First-principles data

## Ba2CN2Br2 (C2/m)
HSE results
computed Eg^dir: 5.160 eV

## SrNiH6(11-20) surface (R-3m), film 7.0 angstroms in thickness
HSE results
computed Eg^dir: 2.912 eV

## Ca2CdO3(001) surface (Immm), film 10.0 angstroms in thickness
HSE results
computed Eg^dir: 2.579 eV

## SrNiSi2(11-20) surface (R3m), film 3.9 angstroms in thickness
HSE results
remark: doubtful
computed Eg^dir: 0.602 eV

## Ga2AlB2As5 (R3m), (11-20) surface, 7.5 Å film
r²SCAN results
computed Eg^dir: 1.373 eV

## MgCd4S5(11-20) surface (R3m), film 8.2 angstroms in thickness
HSE12s results
computed Eg^dir: 2.967 eV

## Sr2Zn2GeSn(11-20) surface (P-6m2), film 8.9 angstroms in thickness
HSE results
computed Eg^dir: 0.649 eV

## La3PAs2(001) surface (Immm), film 12.9 angstroms in thickness
HSEsol results
remark: doubtful: the gap is so narrow that the bands may be crossed or inverted
computed Eg^dir: 0.485 eV

## CsBC2F8 (P21/m), (010) surface, 11.3 Å film
HSE results
computed Eg^dir: 7.690 eV

## InBiS (C2/m)
HSE06+D3 results
computed Eg^dir: 1.213 eV

## InGaAl2P4(100) surface (I-42m), film 5.6 angstroms in thickness
optB88-vdW results
computed Eg^dir: 1.222 eV

## SrCaZnP2 (Cmc21), (010) surface, 8.0 Å film
r²SCAN results
computed Eg^dir: 0.873 eV

## AuGaS2 (Cc)
HISS results
computed Eg^dir: 3.187 eV
direction-averaged hole mass mh (harmonic mean): 0.433 m₀

## CaHgO2 (R-3m)
r²SCAN results
computed Eg^dir: 3.332 eV

## YP5 (yttrium pentaphosphide) (P2_1/m)
HSE12s results
computed Eg^dir: 1.305 eV

## CaLaPTe (R3m), (11-20) surface, 19.5 Å film
HSE12 results
computed Eg^dir: 1.524 eV

## RbLi2F3 (I4/mmm), (100) surface, 3.8 Å film
HSE results
computed Eg^dir: 7.474 eV

## hexagonal yttrium sesquioxide(10-11) surface (P-3m1), film 5.5 angstroms in thickness
HSE results
computed Eg^dir: 2.502 eV
measured: bulk Y2O3 (cubic, Ia-3): band gap = 5.6 eV

## Hf3TiS4Se4 (Pm)
r2SCAN+rVV10 results
computed Eg^dir: 0.606 eV

## In3Al2As3Sb2 (Imm2)
mBEEF results
computed Eg^dir: 0.528 eV

## MgAgP(110) surface (F-43m), film 10.7 angstroms in thickness
HSE results
computed Eg^dir: 0.675 eV

## Tl2Pd3Se4(110) surface (Fmmm), film 10.8 angstroms in thickness
LAK results
computed Eg^dir: 0.357 eV

## Cs2PbBr4 (C2/m)
HSE results
computed Eg^dir: 3.877 eV

## GeSi3(110) surface (I-42d), hydrogen-terminated film, 7.8 Å thick
HSEsol+SOC results
computed Eg^dir: 1.781 eV